Computed values

When TbTm₃(PO₄)₄ (space group Cm) is calculated with r²SCAN shifted to the HSE06 gap, the refractive index at 589 nm (at 41° from c) is 1.72, the refractive index at 589 nm (along b) is 1.72 and the refractive index at 589 nm (at 49° from a) is 1.80.
When SnTaF₇ (space group P2₁/m) is calculated with r²SCAN shifted to the HSE06 gap, the refractive index at 589 nm (at 19° from c) is 1.73, the refractive index at 589 nm (at 17° from a) is 1.74 and the refractive index at 589 nm (along b) is 1.74.
We ran r²SCAN+rVV10 shifted to the HSE06 gap on C₁₄H₁₀N₄ (space group P2₁/c) and found that its refractive index at 589 nm (along b) is 1.71, its refractive index at 589 nm (at 15° from a) is 1.79 and its refractive index at 589 nm (at 32° from c) is 1.86.
When CaZnCoF₆ (space group P3̄1c) is calculated with r²SCAN+U shifted to the HSE06 gap, the refractive index at 589 nm (across c) is 1.50 and the refractive index at 589 nm (along c) is 1.48.
We ran r²SCAN shifted to the HSE06 gap on Bi₂MgMnS₄Cl₂ (space group C2/m) and found that its refractive index at 589 nm (at 22° from c) is 2.57, its refractive index at 589 nm (at 22° from a) is 2.94 and its refractive index at 589 nm (along b) is 2.98.
We ran r²SCAN+rVV10 shifted to the HSE06 gap on Cs₃CeDy₃Se₈ (space group R3̄m) and found that its refractive index at 589 nm (across c) is 2.64 and its refractive index at 589 nm (along c) is 2.29.
We ran r²SCAN shifted to the HSE06 gap on TlAgMg₂S₄ (space group I4̄2m) and found that its refractive index at 589 nm (across c) is 2.81 and its refractive index at 589 nm (along c) is 2.62.
When BaCa₂VF₈ (space group P2/m) is calculated with r²SCAN+U shifted to the HSE06 gap, the refractive index at 589 nm (at 39° from a) is 1.52, the refractive index at 589 nm (at 43° from c) is 1.52 and the refractive index at 589 nm (along b) is 1.53.
We ran r²SCAN+U shifted to the HSE06 gap on NaCd₂MoF₈ (space group Cmmm) and found that its refractive index at 589 nm (along a) is 1.54, its refractive index at 589 nm (along b) is 1.55 and its refractive index at 589 nm (along c) is 1.57.
When Ba₆PtO₅ (space group C2/m) is calculated with r²SCAN shifted to the HSE06 gap, the refractive index at 589 nm (along b) is 2.39, the refractive index at 589 nm (at 31° from a) is 2.40 and the refractive index at 589 nm (at 11° from c) is 2.42.
We ran r²SCAN shifted to the HSE06 gap on inverse spinel zinc orthostannate (space group Imma) and found that its refractive index at 589 nm (along a) is 1.95, its refractive index at 589 nm (along b) is 1.98 and its refractive index at 589 nm (along c) is 1.98. When Zn2SnO4 (Fd-3m) is measured, the refractive index is 2.
We ran r²SCAN+rVV10 shifted to the HSE06 gap on Rb₂Pb₂BiSb (space group P3m1) and found that its refractive index at 589 nm (across c) is 4.01 and its refractive index at 589 nm (along c) is 2.83.